Relaxed structures from a DFT study of interstitial O near the interface of amorphous HfO2 on amorphous Al2O3

They can include metastable forms and reference structures, such as a clean host or a free molecule. Learned potentials proposed many of the starting structures, and made any amorphous part.

A periodic cell (Al52Hf40O159, charge -2), relaxed in r2SCAN:
251
Lattice="11 0 0 0 11 0 0 0 23.3476" pbc="T T T"
Al 3.345 7.162 0
O 0.788 4.522 0.138
Hf 0.081 6.563 0.251
Hf 1.224 9.501 0.337
O 2.446 0.171 0.522
Hf 4.731 2.323 0.457
O 9.703 3.085 0.492
O 3.796 5.456 0.512
O 7.149 7.269 0.629
Hf 8.195 1.853 0.802
Hf 4.537 9.996 0.951
O 1.784 7.603 1.147
Hf 8.085 8.96 1.078
O 10.073 8.238 1.158
O 4.453 7.837 1.311
O 8.625 10.996 1.462
O 7.501 4.983 1.57
O 1.02 1.95 1.675
O 6.333 9.845 1.791
Hf 5.37 5.849 1.874
O 4.417 1.187 2.022
O 5.088 3.787 1.972
O 10.212 5.653 2.007
Hf 0.088 3.779 2.151
O 0.914 9.841 2.35
O 7.058 1.771 2.6
O 3.463 9.959 2.628
Hf 2.372 0.749 2.776
O 1.652 4.433 3.043
Hf 2.897 8.034 3.078
Hf 10.658 8.355 3.173
O 8.442 9.045 3.17
Hf 8.438 5.277 3.314
O 3.898 6.312 3.317
Hf 7.387 10.908 3.383
O 9.555 3.491 3.517
O 6.621 6.491 3.48
Hf 5.288 2.658 3.69
O 1.185 7.197 3.69
O 3.465 1.884 4.143
O 9.409 6.964 4.197
O 7.109 4.005 4.33
O 1.248 0.876 4.429
O 8.957 0.589 4.487
O 4.512 4.272 4.626
Hf 2.581 5.194 4.623
Hf 7.435 7.952 4.758
O 6.379 9.786 4.759
O 3.196 8.606 4.947
O 10.761 9.189 4.983
Hf 8.374 2.542 5.071
O 6.452 1.608 5.16
Hf 10.763 0.15 5.497
O 1.883 3.551 5.575
Hf 5.68 5.582 5.716
O 7.69 6.092 5.829
O 5.709 7.628 5.857
O 4.199 0.319 6.031
O 9.987 5.103 6.142
O 1.273 6.074 6.055
Hf 10.456 7.191 6.126
Hf 4.586 9.334 6.1
Hf 2.65 1.68 6.167
O 10.241 2.122 6.194
O 8.575 8.618 6.237
O 3.756 5.951 6.429
O 1.39 0.063 6.834
O 8.033 3.204 6.924
O 4.307 2.89 7.025
Hf 0.589 4.169 7.02
Hf 5.602 1.319 7.277
O 0.852 8.206 7.354
O 9.864 10.659 7.4
O 7.683 0.881 7.584
O 6.203 5.045 7.597
Hf 8.365 5.11 7.555
Hf 7.879 9.886 7.571
Hf 2.542 6.979 7.692
O 5.839 10.182 7.707
O 1.549 2.493 7.825
O 9.517 6.912 7.889
O 3.623 8.762 7.885
Hf 9.391 1.844 8.122
O 10.027 3.835 8.426
O 1.422 5.383 8.435
Hf 0.612 9.953 8.365
O 3.731 0.828 8.493
Hf 4.789 4.123 8.771
O 5.866 2.412 9.047
O 3.956 6.013 9.208
O 10.949 0.86 9.344
O 8.317 9.248 9.333
Hf 4.246 10.124 9.542
Hf 2.137 1.687 9.605
O 8.351 5.435 9.622
O 2.054 10.376 9.742
O 3.038 3.576 9.807
Hf 9.386 7.353 9.87
O 10.9 8.778 9.935
O 8.822 2.233 10.037
O 5.672 8.525 9.97
O 2.156 7.359 10.071
Hf 1.926 5.303 10.378
O 5.859 0.067 10.459
O 0.613 3.743 10.579
Hf 9.529 4.059 10.62
O 5.495 4.234 10.775
Hf 4.415 7.238 10.804
O 10.646 6.119 10.891
O 3.65 1.236 11.063
Hf 5.491 2.14 11.08
Hf 7.17 9.635 11.053
Hf 10.199 0.787 11.278
O 3.578 9.049 11.273
O 8.143 7.74 11.361
Hf 1.464 8.935 11.391
O 1.27 1.442 11.557
O 8.387 0.068 11.782
O 3.252 5.809 12.016
O 10.112 2.561 12.214
O 5.811 6.551 12.156
O 10.977 10.123 12.155
Al 0.794 3.135 12.261
O 6.812 1.919 12.547
O 9.095 4.848 12.51
Al 5.18 4.827 12.572
Al 2.786 1.192 12.662
Al 10.441 6.183 12.747
O 0.975 7.434 12.781
O 4.694 3.067 12.872
Al 7.327 7.307 12.933
O 0.767 4.858 13.034
O 6.753 9.087 12.966
O 2.122 10.406 13.22
Al 8.159 1.133 13.407
O 2.111 2.805 13.393
O 4.291 0.562 13.522
Al 2.43 6.594 13.49
O 8.996 6.994 13.742
O 6.632 4.503 13.823
O 9.805 0.57 13.85
Al 5.563 1.745 13.934
O 3.466 8.047 13.921
Al 0.361 10.606 13.931
Al 8.338 4.29 14.028
Al 3.619 9.973 14.196
O 4.486 5.559 14.305
O 8.624 2.623 14.421
O 6.896 0.45 14.515
Al 1.585 4.056 14.65
Al 6.766 9.693 14.647
O 6.648 7.258 14.724
Al 4.834 7.318 14.85
O 0.894 1.12 14.934
Al 10.265 2.021 14.959
O 2.04 5.801 15.057
Al 5.492 4.414 15.186
O 5.1 9.409 15.238
O 10.892 3.759 15.287
O 10.884 9.55 15.259
O 5.322 2.648 15.514
Al 8.37 7.261 15.533
O 8.207 9.171 15.575
O 8.526 5.11 15.69
O 3.162 10.837 15.731
Al 2.255 1.333 16.009
O 2.467 3.178 15.973
O 10.069 6.991 16.213
Al 9.339 10.366 16.346
O 9.788 1.166 16.431
Al 10.341 5.143 16.394
O 4.273 7.115 16.54
Al 0.092 8.378 16.542
Al 2.427 6.232 16.787
O 5.909 4.887 16.875
Al 4.379 10.218 16.928
Al 5.636 2.244 17.238
O 1.678 7.864 17.172
Al 7.705 4.838 17.316
O 0.848 5.421 17.312
O 7.481 6.98 17.342
O 7.328 2.869 17.438
O 5.416 0.554 17.579
Al 8.594 1.656 17.579
Al 5.696 7.446 17.591
O 8.034 10.991 17.583
O 2.576 1.524 17.723
O 10.338 9.614 17.654
Al 2.597 3.359 17.762
O 5.553 9.158 17.828
O 9.651 4.436 17.934
O 3.26 5.11 17.949
O 3.006 10.032 18.159
O 4.504 3.092 18.421
Al 4.983 4.91 18.457
Al 6.731 10.315 18.541
Al 2.161 8.633 18.679
O 1.215 3.482 18.937
Al 0.238 4.991 18.983
O 7.668 5.148 19.104
O 5.402 6.559 19.079
Al 2.747 0.476 19.211
O 9.226 2.048 19.156
Al 8.021 7.038 19.206
Al 10.72 10.341 19.221
O 7.569 8.909 19.395
O 0.905 0.595 19.515
O 9.721 7.015 19.519
Al 8.848 3.845 19.567
O 0.75 8.988 19.691
O 1.131 6.241 19.941
O 3.111 7.889 19.925
O 6.731 0.414 20.089
Al 1.038 2.251 20.186
O 2.794 1.953 20.282
O 5.37 4.446 20.265
Al 4.007 3.192 20.376
O 9.491 10.759 20.394
Al 8.294 1.264 20.508
O 10.3 4.246 20.531
Al 0.038 7.563 20.457
O 3.839 10.62 20.5
Al 2.721 6.288 20.749
O 7.853 3.028 20.825
Al 5.792 6.119 20.923
O 7.294 7.054 20.963
O 3.001 4.512 21.109
Al 7.279 8.796 21.128
Al 4.032 8.869 21.125
Al 5.319 0.317 21.255
O 5.105 2.254 21.416
Al 6.42 3.505 21.625
O 5.692 9.396 21.578
O 4.377 6.963 21.688
O 0.521 2.411 21.897
Al 9.569 10.637 22.142
O 0.111 8.1 22.176
O 8.508 1.029 22.299
Al 10.415 3.884 22.331
O 6.468 5.125 22.354
O 1.981 6.353 22.401
O 8.403 9.326 22.42
O 9.479 5.559 22.718
O 3.149 8.969 22.756
Al 2.54 4.573 22.886
O 0.102 10.962 22.9
O 5.191 0.428 23.039
O 2.862 2.813 23.235
Al 1.384 1.562 23.284
O 6.655 2.759 23.293
Al 7.808 5.754 23.319

A periodic cell (Al52Hf40O159, charge -2), relaxed in r2SCAN:
251
Lattice="11 0 0 0 11 0 0 0 23.3476" pbc="T T T"
Al 3.324 7.178 0.006
O 0.776 4.538 0.141
Hf 0.058 6.573 0.265
Hf 1.212 9.52 0.319
Hf 4.725 2.329 0.444
O 2.439 0.186 0.497
O 9.694 3.097 0.495
O 3.771 5.468 0.512
O 7.126 7.287 0.634
Hf 8.189 1.855 0.801
Hf 4.526 10.01 0.956
O 1.765 7.626 1.147
Hf 8.064 8.985 1.106
O 10.031 8.22 1.164
O 4.438 7.834 1.318
O 8.62 10.996 1.451
O 7.488 4.992 1.583
O 1.011 1.954 1.659
Hf 5.366 5.834 1.846
O 6.307 9.86 1.824
O 4.39 1.164 1.993
O 5.071 3.774 1.957
O 10.189 5.631 2.002
Hf 0.074 3.775 2.141
O 0.856 9.901 2.315
O 7.018 1.762 2.525
O 3.412 9.931 2.607
Hf 2.342 0.725 2.741
O 1.644 4.43 3.024
Hf 2.895 7.988 3.06
Hf 10.643 8.404 3.159
O 8.417 9.064 3.185
Hf 8.434 5.263 3.334
O 3.9 6.267 3.319
Hf 7.339 10.936 3.427
O 9.536 3.468 3.499
O 6.587 6.461 3.48
Hf 5.293 2.605 3.653
O 1.149 7.232 3.663
O 3.483 1.795 4.128
O 9.401 6.967 4.15
O 7.075 3.956 4.318
O 8.988 0.584 4.441
O 1.239 0.858 4.415
O 4.494 4.189 4.612
Hf 2.595 5.124 4.621
Hf 7.434 7.931 4.731
O 6.357 9.738 4.775
O 3.192 8.562 4.922
O 6.513 1.468 4.992
Hf 8.373 2.513 5.038
O 10.725 9.186 4.981
Hf 10.755 0.128 5.484
O 1.881 3.467 5.532
Hf 5.683 5.541 5.619
O 7.72 6.031 5.733
O 5.722 7.567 5.847
O 1.244 6.004 5.998
O 4.199 0.244 6.082
Hf 2.639 1.6 6.093
O 9.973 5.003 6.067
Hf 10.447 7.126 6.07
Hf 4.59 9.249 6.074
O 10.266 2.094 6.193
O 8.564 8.55 6.234
O 3.754 5.867 6.395
O 1.393 10.994 6.799
O 8.014 3.107 6.902
O 4.322 2.766 7.015
Hf 0.551 4.015 6.963
O 0.823 8.18 7.265
Hf 5.521 1.19 7.41
O 9.828 10.635 7.396
O 6.216 4.991 7.488
Hf 8.373 5.053 7.481
O 7.6 0.789 7.626
Hf 2.437 6.881 7.641
Hf 7.858 9.794 7.575
O 5.823 10.005 7.736
O 1.625 2.38 7.803
O 9.573 6.825 7.846
O 3.613 8.627 7.838
Hf 9.335 1.761 8.104
O 1.486 5.153 8.315
Hf 0.594 9.899 8.328
O 9.989 3.758 8.403
O 3.865 0.668 8.639
Hf 4.776 4.143 8.668
O 5.866 2.441 9.1
O 3.838 5.982 9.139
O 0.004 0.809 9.323
O 8.25 9.099 9.32
O 8.32 5.439 9.513
Hf 4.267 9.769 9.493
Hf 2.198 1.582 9.6
O 2.078 10.238 9.707
O 3.147 3.46 9.793
O 1.727 7.195 9.781
Hf 9.347 7.272 9.861
O 10.79 8.791 9.886
O 8.784 2.121 9.975
O 5.775 8.324 10.046
Hf 2.015 5.228 10.275
O 5.583 4.723 10.504
O 5.816 10.885 10.5
O 0.643 3.783 10.566
Hf 9.427 3.974 10.564
Hf 4.773 6.78 10.83
Hf 5.483 1.878 10.993
O 10.44 6.028 11.037
O 3.626 1.204 11.136
O 3.536 8.627 11.074
Hf 7.236 9.557 11.114
Hf 1.467 8.704 11.211
Hf 10.293 0.697 11.265
O 8.302 7.777 11.507
O 1.287 1.447 11.559
O 8.492 10.968 11.735
O 3.162 5.967 11.914
O 10.088 2.571 12.086
O 8.08 4.356 12.057
O 0.145 10.057 12.148
Al 0.789 3.123 12.219
Al 6.248 4.565 12.237
O 6.108 6.417 12.287
O 6.892 1.778 12.425
O 5.039 3.191 12.601
Al 2.796 1.22 12.714
Al 10.729 6.237 12.78
O 1.114 7.393 12.819
Al 7.483 7.273 13.047
O 0.572 4.716 13.109
O 6.845 9.073 13.061
Al 8.301 1.277 13.343
O 2.222 10.577 13.346
O 2.161 2.863 13.366
O 4.417 0.682 13.523
O 9.081 6.28 13.58
Al 2.785 6.652 13.576
O 9.941 0.677 13.742
Al 5.695 1.874 13.873
Al 0.459 10.652 13.921
O 6.656 4.542 14.049
Al 8.396 4.507 13.984
O 3.603 8.244 13.978
Al 3.721 10.11 14.249
O 8.761 2.798 14.317
O 7.069 0.597 14.537
O 4.385 5.863 14.458
Al 1.546 4.102 14.656
Al 6.869 9.854 14.664
O 6.789 7.251 14.805
O 0.914 1.19 15.011
Al 10.311 2.103 14.983
O 1.974 5.867 15.027
Al 4.946 7.533 14.983
Al 5.339 4.573 15.163
O 10.89 9.615 15.238
O 5.245 9.517 15.328
O 5.243 2.755 15.442
O 10.915 3.796 15.422
O 8.248 9.213 15.606
O 3.269 10.958 15.769
O 8.507 5.181 15.852
Al 8.231 7.333 15.91
Al 2.303 1.417 16.029
O 2.498 3.263 15.972
O 10.002 7.091 16.238
O 9.702 1.208 16.374
Al 9.36 10.418 16.364
Al 10.299 5.189 16.46
Al 0.092 8.447 16.524
O 4.292 7.321 16.645
Al 2.373 6.295 16.768
O 5.861 4.929 16.892
Al 4.404 10.327 17.011
Al 5.564 2.337 17.169
O 1.667 7.939 17.155
Al 7.625 4.686 17.315
O 0.813 5.531 17.336
O 7.287 2.868 17.384
O 7.371 7.205 17.491
O 5.433 0.668 17.581
Al 8.549 1.663 17.578
O 8.046 10.989 17.624
O 2.579 1.602 17.744
O 10.371 9.685 17.653
Al 2.604 3.436 17.764
Al 5.611 7.602 17.779
O 3.245 5.199 17.911
O 9.716 4.42 18.009
O 5.493 9.299 18.032
O 2.966 10.108 18.167
O 4.47 3.172 18.421
Al 4.951 4.981 18.467
Al 6.775 10.364 18.643
Al 2.147 8.689 18.679
O 1.253 3.557 18.956
Al 0.243 5.037 19.002
O 7.668 5.166 19.049
O 9.174 2.084 19.145
Al 2.728 0.539 19.229
O 5.342 6.595 19.171
Al 10.721 10.398 19.236
Al 8.006 7.061 19.26
O 0.889 0.668 19.516
O 9.707 7.032 19.549
O 7.591 8.953 19.486
Al 8.877 3.89 19.586
O 0.737 9.034 19.702
O 3.097 7.942 19.928
O 1.126 6.294 19.951
O 6.729 0.476 20.124
Al 1.04 2.321 20.197
O 2.789 1.996 20.31
O 5.393 4.463 20.278
Al 4.011 3.228 20.381
O 9.49 10.809 20.402
Al 8.298 1.313 20.531
Al 0.029 7.606 20.471
O 3.825 10.664 20.514
O 10.328 4.265 20.557
Al 2.71 6.336 20.76
O 7.886 3.094 20.865
Al 5.752 6.13 20.978
O 7.272 7.044 20.991
O 3.009 4.557 21.102
Al 4.011 8.914 21.133
Al 7.259 8.788 21.195
Al 5.31 0.35 21.266
O 5.101 2.28 21.424
Al 6.423 3.53 21.642
O 5.674 9.413 21.592
O 4.345 6.993 21.709
O 0.512 2.435 21.903
Al 9.554 10.653 22.149
O 0.102 8.132 22.19
O 8.495 1.043 22.303
Al 10.403 3.899 22.348
O 6.423 5.144 22.407
O 1.958 6.372 22.407
O 8.399 9.338 22.442
O 9.459 5.577 22.72
O 3.136 8.988 22.762
Al 2.525 4.59 22.882
O 0.096 10.983 22.884
O 5.198 0.438 23.043
O 2.856 2.831 23.221
Al 1.379 1.577 23.27
O 6.652 2.77 23.288
Al 7.797 5.771 23.34

A periodic cell (Al52Hf40O159), relaxed in r2SCAN:
251
Lattice="11 0 0 0 11 0 0 0 23.3476" pbc="T T T"
Al 7.779 5.745 -0.001
Al 3.31 7.162 0.035
O 0.755 4.518 0.151
Hf 0.051 6.556 0.252
Hf 1.183 9.496 0.342
Hf 4.692 2.283 0.438
O 2.411 0.166 0.531
O 9.669 3.088 0.517
O 3.758 5.449 0.534
O 7.128 7.269 0.636
Hf 8.166 1.85 0.821
Hf 4.517 9.989 0.993
Hf 8.075 8.955 1.097
O 1.734 7.601 1.195
O 10.05 8.226 1.155
O 4.425 7.815 1.344
O 8.594 10.985 1.465
O 7.477 4.97 1.593
O 0.979 1.938 1.67
O 6.313 9.822 1.821
Hf 5.355 5.801 1.857
O 4.412 1.108 1.993
O 5.059 3.735 1.953
O 10.194 5.641 2.019
Hf 0.078 3.767 2.147
O 0.861 9.863 2.347
O 7.048 1.754 2.615
Hf 2.328 0.697 2.729
O 3.419 9.906 2.67
O 1.655 4.417 3.037
Hf 2.895 7.968 3.103
Hf 10.666 8.318 3.153
O 8.447 9.032 3.177
Hf 8.443 5.255 3.334
O 3.91 6.254 3.333
Hf 7.357 10.881 3.397
O 9.546 3.465 3.52
O 6.607 6.441 3.506
Hf 5.278 2.596 3.657
O 1.169 7.156 3.748
O 3.447 1.817 4.079
O 9.423 6.947 4.176
O 7.089 3.953 4.344
O 1.239 0.811 4.414
O 8.961 0.544 4.47
O 4.514 4.213 4.57
Hf 2.608 5.104 4.608
Hf 7.485 7.925 4.75
O 6.38 9.717 4.764
Hf 8.399 2.49 5.039
O 3.216 8.413 5.005
O 10.756 9.128 4.982
O 6.462 1.518 5.125
Hf 10.745 0.08 5.469
O 1.869 3.454 5.519
Hf 5.777 5.521 5.569
O 7.794 6.015 5.745
O 5.762 7.529 5.857
O 4.175 0.176 5.962
Hf 2.614 1.53 6.025
O 10.111 5.053 6.117
O 1.391 6 6.128
Hf 10.555 7.12 6.085
Hf 4.62 9.211 6.09
O 10.298 2.049 6.176
O 8.582 8.559 6.264
O 3.916 5.645 6.605
O 4.25 2.715 6.77
O 1.392 10.941 6.796
O 8.147 3.149 6.894
Hf 0.701 4.067 7.029
Hf 5.606 1.188 7.171
O 0.932 8.151 7.315
O 9.864 10.627 7.392
O 6.295 4.908 7.452
Hf 8.448 5.076 7.483
O 7.687 0.829 7.552
Hf 7.898 9.83 7.581
Hf 2.561 6.913 7.746
O 5.869 10.081 7.66
O 1.626 2.34 7.784
O 9.646 6.865 7.871
O 3.732 8.619 7.919
Hf 9.411 1.789 8.076
Hf 4.583 4.137 8.201
O 2.025 4.951 8.322
Hf 0.588 9.876 8.318
O 10.104 3.814 8.416
O 3.844 0.704 8.472
O 5.841 2.521 8.761
O 0.004 0.79 9.344
O 4.193 5.922 9.334
O 8.361 9.206 9.354
Hf 2.195 1.484 9.511
O 8.354 5.465 9.536
Hf 4.32 9.994 9.54
O 2.075 10.251 9.668
O 3.437 3.211 9.79
O 1.932 7.05 9.796
Hf 9.374 7.304 9.888
O 10.932 8.659 9.894
O 8.92 2.186 10.002
O 5.821 8.546 10.094
O 5.996 0.105 10.277
Hf 2.369 5.123 10.347
O 0.827 3.862 10.505
Hf 9.608 4.066 10.536
Hf 5.32 2.11 10.664
O 5.56 4.094 10.916
Hf 4.741 7.065 10.897
O 3.707 0.842 11
O 10.43 6.037 11.073
O 3.55 8.765 11.115
Hf 7.275 9.717 11.069
Hf 10.231 0.879 11.29
Hf 1.456 8.79 11.275
O 1.339 1.448 11.518
O 8.425 7.963 11.541
O 8.311 0.309 11.766
O 3.277 6.074 11.979
O 10.285 2.745 12.111
Al 1.018 3.173 12.146
O 8.3 4.41 12.091
Al 6.572 4.697 12.132
O 6.276 6.482 12.078
O 0.021 10.121 12.071
O 2.999 3.184 12.384
Al 2.815 1.03 12.54
O 6.406 2.099 12.551
Al 10.783 6.231 12.79
O 1.122 7.433 12.825
Al 7.546 7.39 13
O 6.811 9.143 12.996
O 0.823 4.759 13.097
O 2.124 10.452 13.245
Al 8.087 1.382 13.258
O 4.272 0.619 13.565
O 2.176 2.655 13.568
O 9.126 6.325 13.601
Al 2.759 6.655 13.616
O 9.835 0.76 13.651
O 6.61 4.583 13.917
Al 0.34 10.686 13.859
Al 8.401 4.565 14.018
O 3.564 8.233 14.001
Al 5.603 1.611 14.068
O 8.619 2.816 14.268
Al 3.587 10.048 14.277
O 6.993 0.547 14.478
O 4.367 5.883 14.469
O 6.763 7.322 14.743
Al 6.814 9.789 14.651
Al 1.438 4.219 14.779
O 0.831 1.246 14.929
Al 10.195 2.133 14.885
Al 4.907 7.551 15.02
Al 5.36 4.612 15.127
O 1.941 5.937 15.096
O 10.819 9.66 15.207
O 10.754 3.893 15.323
O 5.18 9.532 15.325
O 5.172 2.792 15.366
O 8.206 9.227 15.602
O 8.41 5.232 15.833
O 3.107 10.899 15.771
Al 8.181 7.355 15.913
Al 2.191 1.409 16.027
O 2.354 3.287 16.011
O 9.949 7.127 16.25
O 9.616 1.246 16.308
Al 9.312 10.449 16.347
Al 10.208 5.248 16.474
Al 0.049 8.491 16.512
O 4.277 7.351 16.679
Al 2.3 6.323 16.838
O 5.817 4.906 16.875
Al 4.342 10.348 17.01
Al 5.492 2.407 17.145
O 1.611 7.967 17.174
O 7.231 2.875 17.342
Al 7.594 4.682 17.331
O 0.73 5.537 17.347
O 5.327 0.737 17.42
O 7.322 7.209 17.491
Al 8.492 1.677 17.56
O 10.34 9.736 17.631
O 8.002 10.998 17.607
O 2.501 1.6 17.736
Al 2.533 3.437 17.802
Al 5.577 7.646 17.823
O 3.183 5.218 17.938
O 9.603 4.416 17.97
O 5.486 9.355 18.046
O 2.939 10.111 18.19
O 4.407 3.194 18.411
Al 4.899 5 18.468
Al 2.102 8.705 18.705
Al 6.827 10.305 18.686
O 1.164 3.571 18.96
Al 0.155 5.066 19.031
O 9.11 2.084 19.131
O 7.601 5.155 19.062
Al 2.684 0.546 19.24
O 5.306 6.604 19.186
Al 10.68 10.412 19.237
Al 7.988 7.018 19.268
O 0.85 0.67 19.534
O 9.707 6.928 19.516
O 7.627 8.909 19.5
Al 8.813 3.874 19.593
O 0.664 9.026 19.692
O 1.103 6.283 19.971
O 3.048 7.947 19.951
O 6.696 0.462 20.105
Al 0.993 2.331 20.204
O 2.748 2.019 20.287
O 5.354 4.458 20.283
Al 3.978 3.233 20.398
O 9.447 10.818 20.401
Al 8.258 1.31 20.538
Al 10.992 7.587 20.466
O 3.767 10.667 20.541
O 10.264 4.251 20.556
Al 2.681 6.331 20.785
O 7.837 3.078 20.874
Al 5.721 6.118 20.995
O 7.256 7.015 20.999
O 2.976 4.551 21.124
Al 7.245 8.756 21.21
Al 3.971 8.911 21.153
Al 5.276 0.327 21.259
O 5.064 2.265 21.433
O 5.654 9.395 21.542
Al 6.383 3.514 21.662
O 4.315 6.984 21.724
O 0.473 2.426 21.912
Al 9.534 10.658 22.149
O 0.077 8.106 22.181
O 8.471 1.042 22.316
Al 10.369 3.884 22.358
O 6.392 5.127 22.424
O 1.939 6.362 22.439
O 8.388 9.33 22.44
O 9.441 5.555 22.73
O 3.114 8.971 22.796
Al 2.507 4.571 22.903
O 0.079 10.968 22.892
O 5.17 0.394 23.037
O 2.824 2.804 23.231
Al 1.339 1.554 23.278
O 6.619 2.74 23.308
